DFT results

- hexagonal Fe₄ZnGaC₂ in P6̄m2: r²SCAN net spin moment 0.0 Bohr magnetons per atom
- TiTaCrMn in F-43m: r²SCAN average Ti Bader charge 1.22 e, average Ta Bader charge 0.17 e, average Cr Bader charge -0.41 e, average Mn Bader charge -0.98 e
- triclinic Li₅Ni₃Mn₂O₁₀ in P1̄: r²SCAN+U electron effective mass 7.30 m₀
- YAgAu2Al2 in P-3m1: r²SCAN imaginary part of the interband dielectric function at 3 eV 8.6, imaginary part of the interband dielectric function at 5 eV 8.4